First-principles data

We ran GGA-PBEsol on Be₂SnGeP₄ (space group No. 82) and found that its elastic constant C13 is 54.83 GPa, its elastic constant C33 is 140.7 GPa, its elastic constant C44 is 69.36 GPa, its Poisson's ratio (Hill average) is 0.221, its longitudinal speed of sound in a polycrystal is 6.508 km/s and its transverse speed of sound in a polycrystal is 3.894 km/s.

When SrZnOTe (space group P63mc) is calculated with GGA-PBEsol, the elastic constant C13 is 27.27 GPa, the elastic constant C33 is 72.54 GPa, the elastic constant C44 is 22.98 GPa, the Poisson's ratio (Hill average) is 0.285, the longitudinal speed of sound in a polycrystal is 3.997 km/s and the transverse speed of sound in a polycrystal is 2.192 km/s.

When In4C2SSe (space group I-4) is calculated with GGA-PBEsol, the elastic constant C13 is 67.94 GPa, the elastic constant C33 is 108.5 GPa, the elastic constant C44 is 51.48 GPa, the Poisson's ratio (Hill average) is 0.309, the longitudinal speed of sound in a polycrystal is 4.728 km/s and the transverse speed of sound in a polycrystal is 2.487 km/s.

We ran GGA-PBEsol on AgCu2Al (space group P-6m2) and found that its elastic constant C13 is 85.53 GPa, its elastic constant C33 is 231.5 GPa, its elastic constant C44 is 44.72 GPa, its Poisson's ratio (Hill average) is 0.325, its longitudinal speed of sound in a polycrystal is 5.028 km/s and its transverse speed of sound in a polycrystal is 2.562 km/s.

We ran GGA-PBEsol on HfZrIn (space group No. 107) and found that its elastic constant C13 is 75.19 GPa, its elastic constant C33 is 157.5 GPa, its elastic constant C44 is 60.49 GPa, its Drude plasma energy (mean over directions) is 4.794 eV, its Drude plasma energy (in the basal plane) is 5.128 eV and its Drude plasma energy (along c) is 4.044 eV.

We ran GGA-PBEsol on MgBe4S2Se3 (space group R3m) and found that its elastic constant C13 is 37.83 GPa, its elastic constant C33 is 166.1 GPa, its elastic constant C44 is 25.64 GPa, its Poisson's ratio (Hill average) is 0.286, its longitudinal speed of sound in a polycrystal is 6.043 km/s and its transverse speed of sound in a polycrystal is 3.310 km/s.

We ran GGA-PBEsol on YInSTe (space group No. 160) and found that its elastic constant C13 is 24.81 GPa, its elastic constant C33 is 42.43 GPa, its elastic constant C44 is 17.17 GPa, its Poisson's ratio (Hill average) is 0.290, its longitudinal speed of sound in a polycrystal is 3.265 km/s and its transverse speed of sound in a polycrystal is 1.776 km/s.

We ran GGA-PBEsol on Fe₄Al₃Si (space group No. 123) and found that its elastic constant C13 is 144.9 GPa, its elastic constant C33 is 313.9 GPa, its elastic constant C44 is 156.1 GPa, its largest spin moment on one atom is 0.668 μB, its Poisson's ratio (Hill average) is 0.250 and its longitudinal speed of sound in a polycrystal is 7.738 km/s.

We ran GAM on Ca4N2ClI (space group R-3m) and found that its elastic constant C13 is 19.75 GPa, its elastic constant C33 is 93.79 GPa, its elastic constant C44 is 23.42 GPa, its Poisson's ratio (Hill average) is 0.242, its longitudinal speed of sound in a polycrystal is 5.280 km/s and its transverse speed of sound in a polycrystal is 3.079 km/s.

When MoCu₂Al (space group No. 194) is calculated with GGA-PBEsol, the elastic constant C13 is 109.0 GPa, the elastic constant C33 is 312.4 GPa, the elastic constant C44 is 57.61 GPa, the largest spin moment on one atom is 0.678 μB, the Poisson's ratio (Hill average) is 0.359 and the longitudinal speed of sound in a polycrystal is 5.632 km/s.

We ran HSE on ZrAlZn (space group I4mm) and found that its elastic constant C13 is 76.76 GPa, its elastic constant C33 is 135.9 GPa, its elastic constant C44 is 86.15 GPa, its Poisson's ratio (Hill average) is 0.325, its longitudinal speed of sound in a polycrystal is 5.147 km/s and its transverse speed of sound in a polycrystal is 2.623 km/s.

When Cs₂HgSnTe₄ (space group No. 121) is calculated with DFT-LDA, the elastic constant C13 is 11.12 GPa, the elastic constant C33 is 48.79 GPa, the elastic constant C44 is 7.75 GPa, the Poisson's ratio (Hill average) is 0.303, the longitudinal speed of sound in a polycrystal is 2.328 km/s and the transverse speed of sound in a polycrystal is 1.238 km/s.

When K₂ZrH₆ (space group No. 189) is calculated with GGA-PBEsol, the elastic constant C13 is 12.28 GPa, the elastic constant C33 is 118.6 GPa, the elastic constant C44 is 17.86 GPa, the Poisson's ratio (Hill average) is 0.242, the longitudinal speed of sound in a polycrystal is 5.191 km/s and the transverse speed of sound in a polycrystal is 3.030 km/s.

When Cd2Mg5O7 (space group R3m) is calculated with GGA-PBEsol, the elastic constant C13 is 74.30 GPa, the elastic constant C33 is 219.8 GPa, the elastic constant C44 is 26.23 GPa, the Poisson's ratio (Hill average) is 0.363, the longitudinal speed of sound in a polycrystal is 6.133 km/s and the transverse speed of sound in a polycrystal is 2.843 km/s.

We ran GGA-PBEsol on NbIrCo₂ (space group No. 123) and found that its elastic constant C13 is 196.5 GPa, its elastic constant C33 is 434.8 GPa, its elastic constant C44 is 202.6 GPa, its Drude plasma energy (mean over directions) is 4.697 eV, its Drude plasma energy (in the basal plane) is 4.482 eV and its Drude plasma energy (along c) is 5.099 eV.

We ran DFT-LDA on Al₂PbBr₆ (space group No. 146) and found that its elastic constant C13 is 5.61 GPa, its elastic constant C33 is 24.29 GPa, its elastic constant C44 is 4.54 GPa and its Poisson's ratio (Hill average) is 0.283.